DFT results

| Formula | Symmetry | Functional | Result | experiment |
|---|---|---|---|---|
| SO3 | #14 | r2SCAN+D4 | ρ 2.56 g/cm3; energy above the lowest-energy combination of other phases -173 meV atom⁻¹ | density 2.42 g/cm³ (asbestos-like form) |
| SiP4S4 | #81 | optB86b-vdW | ρ 2.36 g/cm3 | - |
| Y2SBr2 | #166 | r2SCAN+rVV10 | ρ 4.72 g/cm3; energy above the lowest-energy combination of other phases -45 meV atom⁻¹; atomisation energy per atom 5.08 eV/atom; N(E_F) 0.31 per eV per atom | - |
| TiK4Se4 | #62 | r2SCAN+rVV10 | ρ 2.97 g/cm3; energy above the lowest-energy combination of other phases 14 meV atom⁻¹; atomisation energy per atom 3.61 eV/atom | - |
| Co2CuNaO4 | #164 | r2SCAN+U | ρ 5.82 g/cm3; energy above the lowest-energy combination of other phases 1 meV atom⁻¹ | - |
| AuAgBr2 | #72 | vdW-DF-cx | ρ 7.39 g/cm3 | - |
| Si5N7 | P-1 | r2SCAN | ρ 3.24 g/cm3; energy above the lowest-energy combination of other phases 43 meV atom⁻¹; atomisation energy per atom 5.94 eV/atom | - |
| RhScPr2O6 | #14 | r2SCAN | ρ 6.89 g/cm3; energy above the lowest-energy combination of other phases -5 meV atom⁻¹ | - |
| AlNdGe | #109 | r2SCAN | ρ 6.06 g/cm3; energy above the lowest-energy combination of other phases -61 meV atom⁻¹; N(E_F) 0.06 per eV per atom | - |
| Cs2MnTe2 | Ibam | r2SCAN+rVV10 | ρ 4.47 g/cm3; energy above the lowest-energy combination of other phases -33 meV atom⁻¹; atomisation energy per atom 3.12 eV/atom | - |
| BiTl | #221 | r2SCAN | ρ 11.13 g/cm3; energy above the lowest-energy combination of other phases 145 meV atom⁻¹; atomisation energy per atom 2.06 eV/atom; N(E_F) 0.58 per eV per atom | - |
| TlReO4 | P21 | r2SCAN | ρ 6.60 g/cm3; energy above the lowest-energy combination of other phases 17 meV atom⁻¹; atomisation energy per atom 5.14 eV/atom | TlReO4 (phase not stated): density 6.89 g/cm³ |
| LaKCs2Cl6 | #225 | r2SCAN+rVV10 | ρ 2.97 g/cm3; energy above the lowest-energy combination of other phases 52 meV atom⁻¹; atomisation energy per atom 3.98 eV/atom | - |
| rocksalt ScH | - | r2SCAN | ρ 3.27 g/cm3; energy above the lowest-energy combination of other phases 206 meV atom⁻¹; atomisation energy per atom 3.54 eV/atom; N(E_F) 0.75 per eV per atom | - |
| Pb3V2O8 | R-3m | r2SCAN | ρ 7.49 g/cm3; energy above the lowest-energy combination of other phases 22 meV atom⁻¹; atomisation energy per atom 5.17 eV/atom | - |
| ordered Na0.5Li0.5Cl | #123 | r2SCAN | ρ 2.13 g/cm3; energy above the lowest-energy combination of other phases 34 meV atom⁻¹; atomisation energy per atom 3.36 eV/atom | - |